Simulation summary

[r2SCAN meta-GGA] Ti₃W₄ intermetallic [Fmm2, No. 42], (010) surface, thickness t = 11.3 Å: calculated band gap = 0.00 eV
[HSE06 hybrid DFT] cobalt oxide (CoO) [P6₃mc, No. 186], (112̄0) surface, thickness t = 8.6 Å (remark: not the ground state): calculated band gap = 1.85 eV
[BEEF-vdW] Ca₄Mg₃ intermetallic [R3̄, No. 148]: calculated band gap = 0.00 eV
[HISS] Mg₂HfGa₅ intermetallic [I4/mmm, No. 139], (100) surface, thickness t = 8.0 Å: calculated band gap = 0.00 eV
[N12-SX] Cl₂IK₃ [P3̄m1, No. 164]: calculated band gap = 4.60 eV
[HSE06 hybrid DFT] yttrium indium tin bromide (YInSnBr₆) [P312, No. 149], (112̄0) surface, thickness t = 7.4 Å: calculated band gap = 3.78 eV
[HISS] LiSbO3 [R-3c]: calculated band gap = 4.87 eV
[HSE12s] Ti₂MoPd intermetallic [Fm3̄m, No. 225]: calculated band gap = 0.00 eV